First-principles data

We ran HSE06 hybrid DFT on a Si vacancy near the interface of nitrided SiO2 on Si(110) (2.7 Å into the Si from interface 1, at a site bonded to 4 Si) (remark: one site in one model; one charge is only metastable; a nearby site is lower; a lower state of another sort isn't counted; this method missed its lab check) and found that its optical (vertical) transition level ε_opt(-1→-2) above the valence band edge of Si is 1.37 eV, its lattice relaxation energy following the vertical -1 → -2 transition is 0.22 eV, its optical (vertical) transition level ε_opt(-2→-1) above the valence band edge of Si is 0.93 eV, its lattice relaxation energy following the vertical -2 → -1 transition is 0.22 eV and its mass-weighted structural difference between the equilibrium geometries in charge states -1 and -2 is 3.1 amu^½ Å.
We ran HSE06 hybrid DFT on a Si vacancy defect near the (001) Si/HfO2 interface (1.6 Å into the Si from interface 2, the lower (001) face of Si against HfO2, at a site bonded to 4 Si) (remark: one site in one model; the defect moves or rebonds away from this site; includes a wider rearrangement of the stack; not converged with the cell's size; this method missed its lab check) and found that its optical (vertical) transition level ε_opt(+2→+1) above the valence band edge of Si is 0.59 eV, its lattice relaxation energy following the vertical +2 → +1 transition is 0.25 eV, its optical (vertical) transition level ε_opt(+1→+2) above the valence band edge of Si is 0.08 eV, its lattice relaxation energy following the vertical +1 → +2 transition is 0.26 eV and its mass-weighted structural difference between the equilibrium geometries in charge states +2 and +1 is 2.8 amu^½ Å.